r²SCAN predicts that rhombohedral CsSc₂ThAsTe₃ [#160] (temperature: 1300, phases: crystal) has a volume of the crystal at 1300 K, by ab initio dynamics of 32.93 Å³ per atom.

r2SCAN+rVV10 gives trigonal zirconium titanium carbide ZrTi₂C₃ [#164] a density of 5.57 g/cm³, an energy above competing phases of 61 meV/atom, a cohesive energy of 7.45 eV/atom and a states at Fermi level of 0.14 per eV per atom.

r2SCAN+rVV10 gives trigonal dibismuth tritelluride (Bi₂Te₃) [#164] a density of 7.46 g/cm³, an energy above competing phases of -59 meV/atom and a cohesive energy of 2.79 eV/atom. Measurements on Bi2Te3 (R-3m) find a cohesive energy of 2.34 eV per atom (heats of formation). Measurements on Bi2Te3 (tellurobismuthite, R-3m) find a density of 7.642 g/cm³.

HSE06 predicts that orthorhombic zinc antimonite (ZnSb₂O₄) [#60] has a theoretical band gap of 3.39 eV.